{"formula": "Zr2AuGa3", "sg": "Cm", "xc": "r2SCAN", "states at Fermi level with spin-orbit coupling [per eV per atom]": 0.39}